| formula | symmetry | case | functional | RPBE molecular adsorption energy of H2O [eV] |
|---|---|---|---|---|
| Ti2TaC3 (130) | Immm, #71 | - | RPBE | -0.32 |
| Mg6Pt5Cu | P2/m | (001) surface | RPBE | -0.40 |
| CoNi3Ge4 | P21/m | (012) surface | RPBE | -0.08 |
| L21 ScAg2In (110) | - | - | RPBE | -0.66 |
| Fe3Co4Si | I4/mmm | (114) surface | RPBE | -0.24 |
| TaMnCo4 (111) | F-43m, #216 | - | RPBE | -0.31 |
| Cu2HfSn (110) | Fm-3m, #225 | - | RPBE | -0.63 |
| rocksalt zirconium(III) nitride (100) | - | - | RPBE | -0.32 |
| ZrZn2Sn (111) | P4/mmm, #123 | - | RPBE | -0.45 |
| MgTi3N4 (201) | Cmmm, #65 | - | RPBE | -0.35 |
| ScNbNi6 (0001) | P63/mmc, #194 | - | RPBE | -0.54 |
| Nd5Te7 (001) | C2/m, #12 | - | RPBE | -0.75 |
| Y4AsSe3 (001) | I4/mmm, #139 | - | RPBE | -0.49 |